Computed values

Q: What does r2SCAN meta-GGA give for Hg3SnS2Te2 (P4/mmm, no. 123)?
A: The calculated band gap Eg is 0.00 eV.

Q: What does MACE-MPA-0 (machine-learned potential) give for CdSc2O4 (Fd-3m, no. 227) (remark: without LO-TO splitting)?
A: The highest Γ-point phonon frequency is 601 cm^-1.

Task: estimate the CHGNet 0.3.0+D3(BJ) (machine-learned potential) result for Co2GeSi (P21) (+2% uniaxial strain along [100], other dimensions held).
Answer: strain energy 3.582 meV per atom and uniaxial stress (+ tensile, − compressive) 4.610 GPa

Task: estimate the r2SCAN meta-GGA result for MoFe (Cmme, no. 67).
Answer: magnetic moment 1.26 μ_B/atom